Simulation summary

When CoPtCu₂ (Pmmm, orthorhombic) is calculated with MACE-MPA-0 (machine-learned potential) (remark: without LO-TO splitting), the top zone-centre optical mode is 221 1/cm. We ran PBE+D3(BJ) on In₃GaSe₃S (P3m1, trigonal) and found that its m_e* is 0.09 m_0. When BaCuTiO₄ (I4mm, tetragonal) (pressurized to 6 GPa) is calculated with GGA-PBEsol, the calculated E_gap is 0.00 eV. When ZnAl2P2I2 (C2) (-1% biaxial strain in the (001) plane) is calculated with GGA-PBE, the longest P bond length in the first coordination shell is 2.308 Å and the ε_⊥ (normal to the (001) plane) is 0.802 %. When ScBiO₃ (R3c, rhombohedral) is calculated with MACE-MPA-0+D3(BJ) (machine-learned potential), the enthalpy of formation is -2.61 eV per atom. We ran r²SCAN on BaCd₂P₂ (P3̄m1, trigonal) and found that its enthalpy of formation is -0.74 eV per atom. We ran rigid-ion Morse (force field) on Si₂GeO₆ (C222, orthorhombic) ((001) biaxial strain, ε = +2%) and found that its volume is 15.1 A^3/atom. When AlP₃N₄ (Imm2, orthorhombic) is calculated with LDA (remark: doubtful: it includes the strain energy of another functional's geometry), the enthalpy of formation is -0.20 eV per atom.